C2H5* → C2H4* + H* on Al-terminated RuAl(100) with 9.3 Al/nm² preadsorbed, 1.07 nm² cell
functional: harmonic transition-state theory on r2SCAN+rVV10//rev-vdW-DF2
remark: the same calculation in rev-vdW-DF2 missed its lab check on clean surfaces' barriers
log10 of the forward rate constant in s⁻¹ (200 °C): -2.4
log10 of the forward rate constant in s⁻¹ (300 °C): 0.1
log10 of the forward rate constant in s⁻¹ (400 °C): 1.9
log10 of the backward rate constant in s⁻¹ (300 °C, per site at unit coverages): 2.7

CHCHC* → CHC* + CH* on Mo(321)
functional: harmonic transition-state theory on optB88-vdW//rev-vdW-DF2
remark: the same calculation in rev-vdW-DF2 missed its lab check on barriers
log10 of the forward rate constant in s⁻¹ (200 °C): 2.9
log10 of the forward rate constant in s⁻¹ (300 °C): 4.7
log10 of the forward rate constant in s⁻¹ (400 °C): 6.0
log10 of the backward rate constant in s⁻¹ (300 °C, per site at unit coverages): 1.3

reaction Rh(CH3C(O)CHC(CH2)O)(acac)2* → Rh(acac)2* + CH3C(O)CHC(CH2)O* on Rh(111), acac: acetylacetonate
functional: harmonic transition-state theory on rev-vdW-DF2
remark: this method missed its lab check on barriers
log10 of the forward rate constant in s⁻¹ (200 °C): 4.5
log10 of the forward rate constant in s⁻¹ (300 °C): 6.2
log10 of the forward rate constant in s⁻¹ (400 °C): 7.5
log10 of the backward rate constant in s⁻¹ (300 °C, per site at unit coverages): 1.9

ligand detachment step from Zn(C2H5)(hfac)* to Zn(C2H5)* + hfac* at the Ru(0001) surface, hfac: hexafluoroacetylacetonate
functional: harmonic transition-state theory on RPBE//rev-vdW-DF2
remark: the saddle has no imaginary mode on a rigid slab
log10 of the forward rate constant in s⁻¹ (200 °C): 13.0
log10 of the forward rate constant in s⁻¹ (300 °C): 13.1
log10 of the forward rate constant in s⁻¹ (400 °C): 13.1
log10 of the backward rate constant in s⁻¹ (300 °C, per site at unit coverages): 8.9
log10 of the reaction probability per collision from the gas (300 °C): -5.6

the reaction CH3NHCH* → CH3NHC* + H* on Si-terminated MnP-type RhSi(011) (axes b < a < c)
functional: harmonic transition-state theory on optB88-vdW//rev-vdW-DF2
remark: the same calculation in rev-vdW-DF2 missed its lab check on barriers
log10 of the forward rate constant in s⁻¹ (200 °C): -1.3
log10 of the forward rate constant in s⁻¹ (300 °C): 1.2
log10 of the forward rate constant in s⁻¹ (400 °C): 3.0
log10 of the backward rate constant in s⁻¹ (300 °C, per site at unit coverages): 5.2

the reaction WO2Cl2* + B* → WO2Cl* + BCl* on W(110)
functional: harmonic transition-state theory on RPBE//rev-vdW-DF2
remark: a pose with a barely broken bond is lower
log10 of the forward rate constant in s⁻¹ (200 °C, per site at unit coverages): 10.4
log10 of the forward rate constant in s⁻¹ (300 °C, per site at unit coverages): 10.8
log10 of the forward rate constant in s⁻¹ (400 °C, per site at unit coverages): 11.1

the reaction H2O* + Cl* → HCl* + OH* on Al-terminated θ-CuAl2(001)
functional: harmonic transition-state theory on rev-vdW-DF2
remark: this method missed its lab check on barriers; a lower minimum lies just before the saddle
log10 of the forward rate constant in s⁻¹ (200 °C, per site at unit coverages): 7.1
log10 of the forward rate constant in s⁻¹ (300 °C, per site at unit coverages): 7.9
log10 of the forward rate constant in s⁻¹ (400 °C, per site at unit coverages): 8.5

bond-breaking step that turns adsorbed Rh(C2H5)(PF3)2 into adsorbed Rh(C2H4)(PF3)2 plus hydrogen adatom on Al/Rh-terminated RhAl(110)
functional: harmonic transition-state theory on rev-vdW-DF2
remark: this method missed its lab check on barriers
log10 of the forward rate constant in s⁻¹ (200 °C): 6.2
log10 of the forward rate constant in s⁻¹ (300 °C): 7.4
log10 of the forward rate constant in s⁻¹ (400 °C): 8.2
log10 of the backward rate constant in s⁻¹ (300 °C, per site at unit coverages): 3.5

detachment of NO from surface-bound Ni(NO), with both NO and Ni staying adsorbed, on Ni/Si-terminated NiSi(111)
functional: harmonic transition-state theory on optB88-vdW//rev-vdW-DF2
remark: the same calculation in rev-vdW-DF2 missed its lab check on barriers; the surface itself rearranges
log10 of the forward rate constant in s⁻¹ (200 °C): 5.2
log10 of the forward rate constant in s⁻¹ (300 °C): 6.3
log10 of the forward rate constant in s⁻¹ (400 °C): 7.0
log10 of the backward rate constant in s⁻¹ (300 °C, per site at unit coverages): 0.8

CH3C(O)O(a) → CH2C(O)O(a) + H(a) on the Cu(111) facet
functional: harmonic transition-state theory on RPBE//rev-vdW-DF2
log10 of the forward rate constant in s⁻¹ (200 °C): -10.3
log10 of the forward rate constant in s⁻¹ (300 °C): -6.4
log10 of the forward rate constant in s⁻¹ (400 °C): -3.7
log10 of the backward rate constant in s⁻¹ (300 °C, per site at unit coverages): 8.3

elementary step CN* -> C* + N* on the Ni(111) surface
functional: harmonic transition-state theory on r2SCAN+rVV10//rev-vdW-DF2
remark: the same calculation in rev-vdW-DF2 missed its lab check on barriers
log10 of the forward rate constant in s⁻¹ (200 °C): -11.0
log10 of the forward rate constant in s⁻¹ (300 °C): -6.9
log10 of the forward rate constant in s⁻¹ (400 °C): -4.0
log10 of the backward rate constant in s⁻¹ (300 °C, per site at unit coverages): 0.7

fragmentation of surface-bound SiH3SiHSiH3 into surface-bound SiH3SiH and SiH3 on the silicon-terminated (10-11) face of MoSi2 in its hexagonal form
functional: harmonic transition-state theory on RPBE//rev-vdW-DF2
remark: a lower path, on which other bonds change too, may exist; the barrier may be far too high, as the path may not begin at the reactant's lowest pose
log10 of the forward rate constant in s⁻¹ (200 °C): 7.0
log10 of the forward rate constant in s⁻¹ (300 °C): 7.9
log10 of the forward rate constant in s⁻¹ (400 °C): 8.5

reaction TiCp2* → Ti(cyclo[CCHCHCHCH])(Cp)* + H* on Al-terminated Al3Ti(110)
functional: harmonic transition-state theory on r2SCAN+rVV10//rev-vdW-DF2
remark: the same calculation in rev-vdW-DF2 missed its lab check on barriers; a bond is so stretched that an adsorbate may be little more than its pieces; the barrier may be too low, as DFT didn't follow the whole path
log10 of the forward rate constant in s⁻¹ (200 °C): 5.7
log10 of the forward rate constant in s⁻¹ (300 °C): 6.9
log10 of the forward rate constant in s⁻¹ (400 °C): 7.8

reaction Ir(Me-amd)* → Ir(CH3NC(CH3)NCH2)* + H* on Ir(111), Me-amd: N,N'-dimethylacetamidinate
functional: harmonic transition-state theory on RPBE//rev-vdW-DF2
log10 of the forward rate constant in s⁻¹ (200 °C): -1.0
log10 of the forward rate constant in s⁻¹ (300 °C): 1.2
log10 of the forward rate constant in s⁻¹ (400 °C): 2.7
log10 of the backward rate constant in s⁻¹ (300 °C, per site at unit coverages): 4.0

Si3H8* → SiH3SiH2* + SiH3* on Si-terminated CoSi2(111)
functional: harmonic transition-state theory on optB88-vdW//rev-vdW-DF2
remark: the same calculation in rev-vdW-DF2 missed its lab check on barriers; an adsorbed state has a lower form, perhaps behind a barrier
log10 of the forward rate constant in s⁻¹ (200 °C): 2.7
log10 of the forward rate constant in s⁻¹ (300 °C): 4.3
log10 of the forward rate constant in s⁻¹ (400 °C): 5.4

CHCCC* → CHC* + C2* on Al-terminated Al3Ta(110)
functional: harmonic transition-state theory on r2SCAN+rVV10//rev-vdW-DF2
remark: the same calculation in rev-vdW-DF2 missed its lab check on barriers
log10 of the forward rate constant in s⁻¹ (200 °C): -5.2
log10 of the forward rate constant in s⁻¹ (300 °C): -2.0
log10 of the forward rate constant in s⁻¹ (400 °C): 0.2
log10 of the backward rate constant in s⁻¹ (300 °C, per site at unit coverages): 2.5

the reaction HCO* → CH* + O* on Ni-terminated δ-Ni2Si(100) (axes b < a < c)
functional: harmonic transition-state theory on RPBE//rev-vdW-DF2
log10 of the forward rate constant in s⁻¹ (200 °C): 0.3
log10 of the forward rate constant in s⁻¹ (300 °C): 2.5
log10 of the forward rate constant in s⁻¹ (400 °C): 4.0
log10 of the backward rate constant in s⁻¹ (300 °C, per site at unit coverages): 3.2

the reaction CCCHCC* → CCCCC* + H* on Al/Co-terminated CoAl(110)
functional: harmonic transition-state theory on rev-vdW-DF2
remark: this method missed its lab check on barriers
log10 of the forward rate constant in s⁻¹ (200 °C): -2.8
log10 of the forward rate constant in s⁻¹ (300 °C): 0.0
log10 of the forward rate constant in s⁻¹ (400 °C): 2.0
log10 of the backward rate constant in s⁻¹ (300 °C, per site at unit coverages): 4.4